Computed values

The (110) surface of Nb5Ta3 (space group P4/mmm, No. 123) (6.9 Å film) was studied in HSE06 (remark: doubtful), where its density of states within about 0.2 eV of the Fermi energy equals 0.851 states/eV per atom.
The (101) surface of SnNiRhLaAs (space group P4/nmm, No. 129) (11.9 Å film) was studied in GGA-PBEsol, where its density of states within about 0.2 eV of the Fermi energy equals 0.667 states/eV per atom.
The (10-10) surface of GaV2C (space group P63/mmc, No. 194) (5.0 Å film) was studied in HSE06, where its density of states within about 0.2 eV of the Fermi energy equals 0.392 states/eV per atom.
Within LDA, the (100) surface of Al2Y4O (space group I4/mmm, No. 139) (11.4 Å film) is found to have a density of states within about 0.2 eV of the Fermi energy of 0.842 states/eV per atom.